Calculated properties

When randomly distributed Si vacancies in orthorhombic ZrSi2 (zirconium disilicide) in Cmcm, No. 63 (Si-site fraction 4%, overall site fraction 2.9/100) is calculated with GGA-PBEsol, the shortest Zr–Zr distance is 3.46 Å, the minimum interatomic distance r_min for Zr-Si pairs is 2.65 Å and the shortest Si–Si distance is 2.36 Å. We ran transition-state theory on ωB97M-V//r2SCAN+rVV10 on bis(ethylcyclopentadienyl)ruthenium adsorbed on a full inhibitor layer of butyltrihydroxysilane (bound by Si(nBu)(OH)3 + H* → SiC4H11O2* + H2O; 2.8 per nm²), less one molecule per cell, on a-SiO2 with an OH site density of 4.1 sites/nm² (in-plane cell area 1.45 nm²) (remark: not checked against measurements; one patch of a glass that a learned potential made; the slab has a lower form; with estimated vibrations) and found that its Arrhenius parameter E_a of molecular desorption at 250 °C is 1.02 eV, its log10 of the first-order rate constant for molecular desorption in s⁻¹ at 150 °C is 6.1, its log10 of the first-order rate constant for molecular desorption in s⁻¹ at 250 °C is 8.4 and its log10 of the first-order rate constant for molecular desorption in s⁻¹ at 350 °C is 10.0. We ran harmonic transition-state theory on r2SCAN+rVV10//rev-vdW-DF2 on Si3H8* → SiH3SiHSiH3* + H* on the Si-terminated NbSi2(10-12) surface (remark: the same calculation in rev-vdW-DF2 missed its lab check on barriers; it probably has a faster way to split) and found that its log10 of the forward rate constant in s⁻¹ at 200 °C is 11.9, its log10 of the forward rate constant in s⁻¹ at 300 °C is 12.2, its log10 of the forward rate constant in s⁻¹ at 400 °C is 12.3, its log10 of the reverse rate constant in s⁻¹ at 300 °C, per site at unit coverages is 3.9 and its reactive sticking coefficient at 300 °C (log10) is 0.0. We ran RPBE//rev-vdW-DF2 on cyclic C(CH2CH3)(O)CHCCHCH adsorbed on the Ir(211) surface (remark: the same calculation in rev-vdW-DF2 missed its lab check) and found that its E_form (ref. CH4(g), H2O(g), H2(g)) is 8.56 eV. We ran GGA-PBEsol on B on Ga's site in wurtzite GaN in P63mc (neutral) (remark: from a small supercell, whose images affect the defect strongly) and found that its d_NN(B–N) is 1.66 Å, its radial force constant of the shortest B–N pair is 2.6 eV/Å², its d(B–N) for the 2nd–4th nearest N atoms is 1.67 Å and its B–N stretching force constant for the 2nd to 4th nearest N atoms is 1.7 eV/Å². When a 6-atom Ta cluster on Si(111), with one CH3 on each top Si atom (lowest heaped or upright form) is calculated with r2SCAN+rVV10, the shortest Ta-Ta internuclear distance in the cluster is 2.52 Å, the shortest bond length to surface H is 2.19 Å, the cluster net charge from Bader analysis is 0.32 e, the Σm_Hirshfeld over the cluster atoms (spin only) is 1.8 μ_B and the binding energy of the cluster to the surface, relative to the free cluster in the same frozen geometry (positive if bound) is 1.13 eV. When the bimolecular oxidative-addition reaction between RhCl(CO)(g) and NH3(g) producing RhH(NH2)Cl(CO)(g) is calculated with transition-state theory with Eckart tunneling on r2SCAN-D4//ωB97X-D3(BJ) (remark: the same calculation in ωB97M-V missed its lab check on rates; needs a change of spin, so may be far slower; may be far slower at low pressure), the log10 of the singlet-channel high-pressure limiting rate coefficient in cm³ molecule⁻¹ s⁻¹ at 100 °C is -12.0, the log10 of the singlet-channel high-pressure limiting rate coefficient in cm³ molecule⁻¹ s⁻¹ at 200 °C is -12.1, the log10 of the singlet-channel high-pressure limiting rate coefficient in cm³ molecule⁻¹ s⁻¹ at 300 °C is -12.2 and the log10 of the singlet-channel high-pressure limiting rate coefficient in cm³ molecule⁻¹ s⁻¹ at 400 °C is -12.2. When B-doped layered hexagonal Al0.67Sc0.33N (12.5% of cation sites, layers held flat) (cell and ions relaxed to zero stress, single Al26Sc16B6N48 SQS cell) is calculated with r2SCAN meta-GGA (remark: not checked against measurements), the relative energy (wurtzite phase = 0) is 215.1 meV per formula unit. We ran LAK on r2SCAN geometries on an O atom (bonded to 1 In, 1 Ga and 2 Zn at 1.99 to 2.10 Å) in amorphous In-Ga-Zn oxide (In:Ga:Zn = 5:1:3) (defect-free, quenched sample 3) (remark: such values missed their lab check; a learned potential made the glass; the sign means little, as η is near 1) and found that its oxygen-17 quadrupolar coupling C_Q is -2.14 MHz. When an O atom (neighbours Ga at 1.97 Å (which has 3 O), In at 2.20 Å (5 O), In at 2.23 Å (4 O), In at 2.37 Å (6 O); 2.64 Å from the defect) at an O vacancy (charge +1; the missing O was bonded to 1 In, 1 Ga and 2 Zn; nearest metals Ga at 1.8 Å, Zn at 1.9 Å, In at 2.5 Å, Zn at 2.8 Å and Ga at 3.6 Å) in amorphous InGaZnO4 quenched at 3 K/ps is calculated with LAK on r2SCAN geometries (remark: not checked against measurements; a learned potential made the glass; it may ionize in a larger cell; this form is never the stable one in HSE06), the oxygen-17 isotropic hyperfine coupling (HFC) is -91.0 MHz, the principal ¹⁷O hyperfine coupling constant of smallest magnitude is -82.0 MHz, the ¹⁷O hyperfine tensor eigenvalue of second-largest magnitude is -83.0 MHz and the ¹⁷O hyperfine coupling A_zz (largest-magnitude principal value) is -108 MHz. We ran HSE06 ΔSCF on r2SCAN geometries on the Cu_i defect in alpha-aluminum oxide in R-3c, No. 167 (charge +1, atom: O with 4 Al at 1.88 to 2.05 Å and 1 Cu at 2.06 Å, 2.1 Å from the defect) (remark: such values missed their lab check) and found that its O 1s binding energy shift with respect to the pristine bulk is 0.43 eV. When the reactant complex of the gas-phase reaction MoO2Br2 + SiF(OH)(OSiH3)2 → MoO2(OSiF(OSiH3)2)Br + HBr (singlet; second reactant: a molecular model of a silanol beside a fluoride; surface modeled: silica) is calculated with ωB97X-D3(BJ), the S − S(separated reactants) at 298 K and 1 bar is -209.9 J/(mol K) and the sum of Hirshfeld atomic charges Σq over the fragment from reactant 1 is -0.01 e. When the gas-phase reaction Zn(C2H5)(dmap) → Zn(C2H5) + dmap (dmap: 1-dimethylamino-2-propoxide) is calculated with a collision-limit estimate on r2SCAN-D4//PBE0-D3(BJ) with Lindemann falloff (remark: not checked against measurements), the upper-limit log10 k (k in s⁻¹) at 300 °C with 100 Pa of N2 as bath gas is -13.0. We ran DD-PBE0 on HSE06 geometries on the S_N defect in beta-silicon nitride (charge -2, spin 1/2, on the N site with 3 Si at a mean 1.74 Å, about C1 symmetry, nucleus: Si with 3 N at 1.80 to 1.87 Å, 1 S at 2.22 Å and 1 Si at 2.44 Å, 2.87 Å from the atom with the most spin) (remark: this charge is never the stable one) and found that its Voronoi atomic spin population ρ is 0.122 electrons. We ran r2SCAN+rVV10//rev-vdW-DF2 on the surface reaction Ni(CH2CHCH2)(ads) → Ni(CH2CHCH)(ads) + H(ads) on NiAl(110) (Al/Ni termination, Al precoverage 12.8 nm⁻²) (slab cell with a surface area of 0.94 nm²) (remark: the same calculation in rev-vdW-DF2 missed its lab check on clean surfaces' barriers; the barrier may be too high, as the path starts above the reactants' lowest state; the surface itself rearranges; the barrier may be too low, as DFT didn't follow the whole path; it binds differently on the clean surface) and found that its ΔE_a,app (covered − clean), with gas-phase reference states is -0.76 eV. When a Si dangling bond (backed by three Si, a model of the Pb1 centre) near the interface of Si4O5N2/Si(001) (1.1 Å on the silicon side of interface no. 2) is calculated with HSE06 hybrid DFT (remark: one site in one model; this method failed its lab check), the trap energy E_T − E_V for the +1/0 transition, referenced to the Si valence band is 0.13 eV, the E_C − E_t (+1/0, Si) is 1.00 eV, the thermodynamic charge-state transition energy (+1/0) measured from the valence band top of amorphous Si4O5N2 is 2.34 eV, the E_CBM(a-Si4O5N2) − ε(+1/0) is 3.67 eV, the trap energy E_T − E_V for the 0/-1 transition, referenced to the Si valence band is 1.13 eV and the E_C − E_t (0/-1, Si) is 0.00 eV. When an ordered monolayer of the thiol C18H38S (R-SH → RS* + H*, R = octadecyl, H* on a surface anion) on bare rutile TiO2(110) (2.61 × 10¹⁴ molecules/cm², 1 per cell) is calculated with rev-vdW-DF2 (remark: this kind of calculation missed its lab check; sensitive to the slab's thickness), the adlayer thickness from the outermost atom of the uncoated surface to that of the adsorbates, disregarding hydrogen is 11.4 Å. When aqueous [Pt(C3H2O4)(H2O)2] (square planar, singlet, ligand bound by 2 carboxyl O; ligand, in any protonation state: malonate) is calculated with ωB97M-V/SMD//B3LYP-D4 with no outer waters (remark: a structure keeps a stray imaginary mode), the HOMO energy level (E_HOMO) is -9.637 eV, the lowest virtual orbital energy ε_L (possibly a diffuse state) is 0.557 eV, the implicit-solvent free energy of solvation is -187.0 kJ mol⁻¹ and the magnitude of the dipole moment is 17.99 D. When the gas-phase formation of RhI(CO)2 and CH3CHCH2 from Rh(CH2CHCH2)(CO)2 and HI by protonolysis is calculated with ωB97M-V//ωB97X-D3(BJ) (remark: this method missed its lab check on activation energies), the enthalpy of the singlet transition state for step 2 of 2 relative to the separated reactants at 298 K is 18.2 kJ mol⁻¹. When the H impurity in a Σ7 [-111](321) symmetric tilt boundary of BCC Mo (solute in interstitial positions, 5.38 per nm² of boundary area) is calculated with PBEsol + Landauer transport (remark: the same calculation in r2SCAN missed its lab check on pure metals' clean boundaries; may not be converged), the solute-induced increase in specific grain boundary resistance is 0.043 fΩ m², the ASR (area-specific resistance) is 0.782 fΩ m², the mean electron reflection probability is 49.1 % and the Landauer–Büttiker conductance per unit area is 0.6275 ×10¹⁵ S/m². When Sn diffusing by the vacancy mechanism in orthorhombic TiSi2 (titanium disilicide) in Fddd, No. 70 (Si-site substitutional–vacancy pair, vacancy also on the Si site, a shortest and c longest axis) is calculated with r2SCAN meta-GGA (remark: not checked against measurements), the binding energy of the solute–vacancy pair (positive values mean binding) is 0.39 eV. When hexagonal SrHg2 in P6/mmm, No. 191 (structure optimized with r2SCAN) is calculated with HSE06 + Boltzmann transport with a constant relaxation time (remark: the same calculation in r2SCAN missed its lab check on Hall coefficients for a constant mean free path; the lattice has imaginary phonons at 295 K in one or more functionals; a component's sign depends on the scattering that is assumed), the low-field Hall coefficient R_0 for H ∥ a at T = 295 K is 1.50 ×10⁻¹⁰ m³/C, the R_H (ordinary, B → 0, B ∥ c, T = 295 K, negative if electron-like) is 15.3 ×10⁻¹⁰ m³/C and the directionally averaged low-field Hall coefficient R_0 at T = 295 K is 6.11 ×10⁻¹⁰ m³/C. We ran CCSD(T)//ωB97X-D3(BJ) on the gas-phase dissociative ionization e⁻ + InMe2(NH2) → InMe(NH2)⁺ + CH3 + 2 e⁻ (remark: not checked against measurements) and found that its 0 K thermochemical threshold energy is 9.00 eV. We ran ωB97M-V//ωB97X-D3(BJ) on the gas-phase dissociation WOCl4(PMe3)⁺ (in loosely held pieces) → WCl4(PMe3) + O⁺ (remark: not checked against measurements) and found that its fragmentation energy at 0 K is 10.60 eV.